formula; system; theory; remark; result
In-Ga-Zn oxide (amorphous, 1:1:4 metal atomic ratio); "O atom (bonded to 2 Ga and 1 Zn; to 2 Ga and 2 Zn without the defect; 3.51 Å from the defect) at interstitial H (charge +1; as a hydroxyl; nearest metals Zn at 2.4 Å, Zn at 2.4 Å, Zn at 2.4 Å, Zn at 2.6 Å and In at 2.7 Å)"; LAK on r2SCAN geometries; "such values missed their lab check; a learned potential made the glass; includes a lasting rearrangement of the glass"; ¹⁷O quadrupolar coupling constant C_Q 4.10 MHz
In-Ga-Zn oxide (amorphous, 3:2:1 metal atomic ratio); O atom (bonded to 2 In and 2 Ga at 1.90 to 2.41 Å), no defects, quench #3; DFT-r2SCAN; "such values missed their lab check; a learned potential made the glass"; "¹⁷O quadrupolar coupling constant C_Q -4.01 MHz; quadrupolar asymmetry 0.56"
a-GaZnO (Ga:Zn = 2:1); "O atom (bonded to 2 Ga and 1 Zn; to 2 Ga without the defect; 3.32 Å from the defect) at an O vacancy holding one H (charge +1; as H on metal; the missing O was bonded to 2 Ga and 1 Zn; nearest metals Ga at 2.1 Å, Zn at 2.4 Å, Ga at 2.5 Å, Ga at 2.6 Å and Zn at 3.2 Å)"; DFT-r2SCAN; "such values missed their lab check; a learned potential made the glass"; "¹⁷O quadrupolar coupling constant C_Q 5.25 MHz; quadrupolar asymmetry 0.33"
amorphous In-Ga oxide (In:Ga = 2:1); "O atom (bonded to 1 In and 2 Ga; 3.30 Å from the defect) at interstitial H (charge +1; as a hydroxyl; nearest metals In at 2.5 Å, In at 2.7 Å, In at 2.7 Å, In at 2.8 Å and In at 2.9 Å)"; DFT-r2SCAN; "such values missed their lab check; a learned potential made the glass"; "¹⁷O quadrupolar coupling constant C_Q 5.34 MHz; quadrupolar asymmetry 0.10"
In-Ga-Zn oxide (amorphous, 2:3:1 metal atomic ratio); "O atom (bonded to 1 In and 2 Ga; 3.26 Å from the defect) at an O vacancy (charge +2; the missing O was bonded to 1 In, 2 Ga and 1 Zn; nearest metals Zn at 2.2 Å, Ga at 2.3 Å, Ga at 2.3 Å, In at 2.5 Å and Ga at 3.3 Å)"; LAK on r2SCAN geometries; "such values missed their lab check; a learned potential made the glass; includes a lasting rearrangement of the glass"; ¹⁷O quadrupolar coupling constant C_Q 4.74 MHz
a-InGaO (In:Ga = 1:1); O atom (bonded to 2 In and 1 Ga at 1.86 to 2.19 Å), no defects, quench #5; DFT-r2SCAN; "such values missed their lab check; a learned potential made the glass; the sign means little, as η is near 1"; "¹⁷O quadrupolar coupling constant C_Q -4.07 MHz; quadrupolar asymmetry 0.93"
a-InGaO (In:Ga = 1:5); "O atom (bonded to 1 In and 2 Ga; 3.96 Å from the defect) at an O vacancy with one H 2.8 Å away (charge -1; as H on metal; the missing O was bonded to 3 Ga; the metals nearest to the vacant site are Ga at 1.5 Å, Ga at 1.7 Å, Ga at 2.2 Å, Ga at 3.2 Å and Ga at 3.3 Å)"; DFT-r2SCAN; "such values missed their lab check; a learned potential made the glass; metals trap two of the electrons, and in HSE06 such forms are almost never as stable as charge +1"; "¹⁷O quadrupolar coupling constant C_Q 4.34 MHz; quadrupolar asymmetry 0.45"
a-GaZnO (Ga:Zn = 1:1); O atom (bonded to 1 Ga and 2 Zn at 1.82 to 1.95 Å) (the higher in coupling of 2 such), no defects, quench #6; DFT-r2SCAN; "such values missed their lab check; a learned potential made the glass"; "¹⁷O quadrupolar coupling constant C_Q 5.89 MHz; quadrupolar asymmetry 0.50"
a-GaZnO (Ga:Zn = 1:2); "O atom (bonded to 1 Ga and 2 Zn; 2.82 Å from the defect) at an O vacancy holding one H (charge +1; as H on metal; the missing O was bonded to 1 Ga and 3 Zn; nearest metals Ga at 1.8 Å, Zn at 2.0 Å, Zn at 2.3 Å, Zn at 3.1 Å and Ga at 3.4 Å)"; DFT-r2SCAN; "such values missed their lab check; a learned potential made the glass; includes a lasting rearrangement of the glass"; "¹⁷O quadrupolar coupling constant C_Q 5.71 MHz; quadrupolar asymmetry 0.36"
a-InZnO (In:Zn = 5:1); "O atom (bonded to 3 In and 1 Zn; 3.51 Å from the defect) at an O vacancy holding one H (charge -1; as H on metal; the missing O was bonded to 4 In; nearest metals In at 1.7 Å, In at 2.4 Å, In at 2.4 Å, In at 2.8 Å and Zn at 3.4 Å)"; LAK on r2SCAN geometries; "such values missed their lab check; a learned potential made the glass; metals trap two of the electrons, and in HSE06 such forms are almost never as stable as charge +1"; ¹⁷O quadrupolar coupling constant C_Q -1.17 MHz
In-Ga-Zn oxide (amorphous, 2:1:2 metal atomic ratio); "O atom (bonded to 2 In and 1 Zn; 3.13 Å from the defect) at an O vacancy (charge 0; the missing O was bonded to 3 In and 1 Zn; nearest metals In at 1.7 Å, Zn at 1.8 Å, In at 2.1 Å, In at 2.6 Å and Zn at 3.5 Å)"; DFT-r2SCAN; "such values missed their lab check; a learned potential made the glass"; "¹⁷O quadrupolar coupling constant C_Q 3.14 MHz; quadrupolar asymmetry 0.76"
amorphous In-Ga-Zn oxide (In:Ga:Zn = 1:2:1); "O atom (bonded to 1 In and 2 Ga; 2.78 Å from the defect) at interstitial H (charge +1; as a hydroxyl; nearest metals Ga at 2.3 Å, Ga at 2.6 Å, In at 2.7 Å, Ga at 2.8 Å and In at 3.0 Å)"; LAK on r2SCAN geometries; "such values missed their lab check; a learned potential made the glass"; ¹⁷O quadrupolar coupling constant C_Q 3.96 MHz
amorphous In-Ga-Zn oxide (In:Ga:Zn = 1:4:1); "O atom (bonded to 2 In and 2 Ga; 3.32 Å from the defect) at interstitial H (charge +1; as a hydroxyl; nearest metals Zn at 2.5 Å, Ga at 2.6 Å, In at 2.6 Å, Ga at 2.8 Å and Ga at 2.8 Å)"; DFT-r2SCAN; "such values missed their lab check; a learned potential made the glass; includes a lasting rearrangement of the glass"; "¹⁷O quadrupolar coupling constant C_Q 1.27 MHz; quadrupolar asymmetry 0.73"
In-Ga-Zn oxide (amorphous, 4:1:1 metal atomic ratio); "O atom (bonded to 2 In and 1 Ga; 2.82 Å from the defect) at interstitial H (charge -1; as a hydroxyl; nearest metals Ga at 2.4 Å, In at 2.7 Å, In at 2.7 Å, In at 2.9 Å and In at 3.1 Å)"; LAK on r2SCAN geometries; "such values missed their lab check; a learned potential made the glass; metals trap two of the electrons, and in HSE06 such forms are almost never as stable as charge +1; includes a lasting rearrangement of the glass"; ¹⁷O quadrupolar coupling constant C_Q 4.76 MHz
amorphous In-Zn oxide (In:Zn = 1:5); "O atom (bonded to 4 Zn; 3.33 Å from the defect) at an O vacancy (charge +2; the missing O was bonded to 4 Zn; nearest metals Zn at 2.0 Å, Zn at 2.1 Å, Zn at 2.3 Å, Zn at 2.5 Å and Zn at 3.3 Å)"; HSE06 on r2SCAN geometries; "such values missed their lab check; a learned potential made the glass; includes a lasting rearrangement of the glass; the sign means little, as η is near 1"; ¹⁷O quadrupolar coupling constant C_Q -3.01 MHz
In-Ga-Zn oxide (amorphous, 3:1:1 metal atomic ratio); "O atom (bonded to 3 In; 3.91 Å from the defect) at an O vacancy (charge +2; the missing O was bonded to 2 In and 2 Zn; nearest metals Zn at 2.1 Å, In at 2.2 Å, In at 2.4 Å, Zn at 3.1 Å and In at 3.8 Å)"; HSE06 on r2SCAN geometries; "such values missed their lab check; a learned potential made the glass"; ¹⁷O quadrupolar coupling constant C_Q 5.36 MHz